According to PET-MAD-S 1.6 (machine-learned potential), FrBa2F5 (I4/mmm) has an E_form of -3.7 eV per atom.
According to LDA, MgV4GaC2 (P-6m2) has an E_form of -0.4 eV per atom.
According to MACE-MPA-0 (machine-learned potential), Sc8Zr2ZnHg (I4/mmm) has an E_form of -0.1 eV per atom.
At the HSE level, Pb5Mg2S5Se2 (R3m) shows an E_form of -0.8 eV per atom.
According to WC, Ti4VPd3 (P4/mmm) (remark: doubtful: it includes the strain energy of another functional's geometry) has an E_form of -0.4 eV per atom.
At the r²SCAN level, NaBaZr2O6 (P4/mmm) shows an E_form of -3.1 eV per atom.
According to MACE-MPA-0+D3(BJ) (machine-learned potential), Lu2NbPO8 (P-42m) has an E_form of -3.2 eV per atom.
At the r²SCAN level, PbMg5Se6 (C2/m) shows an E_form of -1.3 eV per atom.
At the MS-B86bl level, HfTaAl4 (F-43m) shows an E_form of -0.3 eV per atom.
According to LDA, MgCuGaSe3 (Cm) (remark: doubtful: it includes the strain energy of another functional's geometry) has an E_form of -0.7 eV per atom.
At the HSE level, Zn2GeO4 (zinc germanate) (I-42m) shows an E_form of -1.7 eV per atom.
According to r²SCAN, CaAsO2Cl (P21/m) has an E_form of -2.2 eV per atom.
At the RPA@PBEsol level, L12 AuNi3 (remark: doubtful: it includes the strain energy of another functional's geometry) shows an E_form of 0.0 eV per atom.
At the SCAN level, ZnMoO4 (zinc molybdate) (I41/a) (remark: doubtful: it includes the strain energy of another functional's geometry) shows an E_form of -1.9 eV per atom. In experiments on ZnMoO4 (P-1), the formation enthalpy is -1139.7 kJ/mol.
According to r²SCAN, As2OSeS (P1) has an E_form of -0.5 eV per atom.
At the r²SCAN level, InGa7Sb8 (F-43m) shows an E_form of -0.2 eV per atom.
At the LDA level, SrAu2ZnSn (I-4m2) shows an E_form of -0.5 eV per atom.
According to HSE, LaYHgZn (F-43m) has an E_form of -0.5 eV per atom.
According to vdW-DF2, ZrGe2C3 (Imm2) (remark: doubtful: it includes the strain energy of another functional's geometry) has an E_form of 0.4 eV per atom.
At the SevenNet-0 (machine-learned potential) level, Cs2TlInTe2 (Pm) (1:1 superlattice) (remark: doubtful: it relaxed to a cell whose proportions differ from the given one's by over 8%) shows an E_form of -0.7 eV per atom.
At the RPA@r²SCAN level, Zr2AuCd (P4mm) shows an E_form of -0.3 eV per atom.
According to TM, Zr2N (I41/amd) has an E_form of -1.3 eV per atom.
At the WC level, Sc2Rh4ZnGa (P4/mmm) (remark: doubtful: it includes the strain energy of another functional's geometry) shows an E_form of -0.9 eV per atom.
At the r²SCAN level, W2GeSi3 (P4/mmm) shows an E_form of -0.2 eV per atom.